Computed values

Within HSE06, Ti substituting for Hf in HfRhCuZn in F-43m (1 in 8) is found to have a substitution energy of 0.14 eV.
Within PET-OMat-S (machine-learned potential), Ta$_3$TiC$_3$Si in No. 8 is found to have a lowest optical phonon at the zone centre (negative if imaginary) of 114.6 cm⁻¹.